We ran RPBE//rev-vdW-DF2 on the elementary step CH2C(O)CHCCHC* + * → CCHCCHCO* + CH2* on Rh(111) and found that its forward activation barrier from the adsorbed reactant is 1.00 eV.
When the elementary step cyclo[CH(O)CH2CH2CHCHCH2CH2CH]* → 1,5-COD* + O* over Ir(111) (cod: 1,5-cyclooctadiene) is calculated with optB88-vdW//rev-vdW-DF2 (remark: the same calculation in rev-vdW-DF2 missed its lab check), the forward activation barrier from the adsorbed reactant is 0.91 eV.
We ran optB88-vdW//rev-vdW-DF2 on SiClOCH(CH3)2* → SiOCH(CH3)2* + Cl* on the Si-terminated C54-TiSi2(111) surface (remark: the same calculation in rev-vdW-DF2 missed its lab check) and found that its forward activation barrier from the adsorbed reactant is 0.65 eV.
When the reaction MoCp(CO)2(NO)* → MoCp(CO)2* + NO* on Mo(110) is calculated with r²SCAN+rVV10//rev-vdW-DF2 (remark: the same calculation in rev-vdW-DF2 missed its lab check; an earlier saddle may be higher; it probably has a faster way to split), the forward activation barrier from the adsorbed reactant is 0.51 eV and the ETS relative to the gas-phase reactant is -6.26 eV.
When the decomposition of surface-bound CFCOH to surface-bound CFCO and hydrogen adatom on Ru(0001) is calculated with r²SCAN+rVV10//rev-vdW-DF2 (remark: the same calculation in rev-vdW-DF2 missed its lab check), the forward activation barrier from the adsorbed reactant is 1.12 eV and the ETS relative to the gas-phase reactant is -3.69 eV.
When CH2NH(ads) → CH2(ads) + NH(ads) on Mo3Si(110) with Si termination is calculated with rev-vdW-DF2 (remark: this method missed its lab check), the forward activation barrier from the adsorbed reactant is 1.43 eV and the ETS relative to the gas-phase reactant is -0.27 eV.
When I transfer from Al(CH3CH(CH2)CH3)3I* to the Al-terminated γ-TiAl(110) surface to give Al(CH3CH(CH2)CH3)3* and I* is calculated with rev-vdW-DF2 (remark: this method missed its lab check), the forward activation barrier from the adsorbed reactant is 0.25 eV.
When the reaction Ta(NH)Br3* → Ta(HBr)NBr2* on N-terminated ε-TaN(10-11) is calculated with optB88-vdW//rev-vdW-DF2 (remark: the same calculation in rev-vdW-DF2 missed its lab check; only an estimate, as no saddle converged), the forward activation barrier from the adsorbed reactant is 2.19 eV.
When the surface step cyclo[CH2CH2CH2CH2CH2]* → cyclo[CH2CH2CH2CH2CH]* + H* on the Al-terminated θ-CuAl2(001) surface is calculated with RPBE//rev-vdW-DF2 (remark: the reactant is unbound in this method, so this means little), the forward activation barrier from the adsorbed reactant is 1.46 eV.
We ran optB88-vdW//rev-vdW-DF2 on CH3NH2(ads) → CH3NH(ads) + H(ads) on RhAl(110) with mixed Al/Rh termination (remark: the same calculation in rev-vdW-DF2 missed its lab check) and found that its forward activation barrier from the adsorbed reactant is 1.10 eV and its ETS relative to the gas-phase reactant is -0.01 eV.